We ran HSE06 ΔSCF on r2SCAN+rVV10 geometries on a surface Zr atom (bonded to 6 O and H; 0.8 Å below the adsorbate-free surface's top heavy atom; one of 2 alike) beside reacted trisilylamine (split into SiH3 (on O) and H6NSi2 (on Zr)) on bare (1̄11) surface of monoclinic ZrO₂ (coverage = 0.75/nm2) (remark: its lab check passed, but had no case like this; other products may be lower; less sure for a transition metal in a compound) and found that its XPS chemical shift of Zr 3d5/2 from the substrate component is -0.14 eV.